Computed values

1. NbPd14Au in P4/mmm: HSE12 near-Fermi-level density of states (DOS, window half-width ≈ 0.4 eV) 0.572 states/eV per atom